Rb2InBiI6 in #146, at 3 GPa | HSE06 hybrid DFT | volume 40.6 Å³/atom